Computed values

- gaseous Ir(allyl)⁻, doublet, anion of: (allyl)iridium: ωB97X-D3(BJ) zero point energy (ZPE) 1.890 eV
- trimolybdenum silicide (Pm-3n), off-center substitutional N at the Mo site: PBEsol + defect scattering theory (remark: not checked against measurements) specific residual resistivity (dilute limit) 20.0 μΩ cm per at.%